Calculated properties

α-cristobalite SiO₂(101) surface with 4.9 single silanol groups per nm², band of the O-H stretch of weakly hydrogen-bonded OH bonded to Si (one mode per cell) at the reacting site before the step O-H* + Hf(MeCp)2Me(OMe) → O-Hf(MeCp)2(OMe)* + CH4, cell area 1.6 nm² by rev-vdW-DF2 → mean length of the stretching bonds 0.981 Å
Si(001)-(2×1):H surface, band of the Ge-H stretch of GeH2 bonded to two Si (the higher in wavenumber of 2 such; one mode per cell) at the reacting site before the step H* + H* → H2(g) (with one atom from each of two neighbouring top atoms that aren't dimerised (SiH-H and GeH-H); each site atom also has an outer H), cell area 2.4 nm² by r²SCAN+rVV10 → mean length of the stretching bonds 1.530 Å, Cartesian force constant between the bond's two atoms (along the bond) 15.6 eV/Å²